Simulation summary

TiHf2SeS5 [Cm, monoclinic] | HSE06+D3(BJ) (remark: doubtful: it includes the strain energy of another functional's geometry) | Hf2TiS6–Hf2TiSe6 mixing energy (C2/m endmembers as reference): 4.094 meV/atom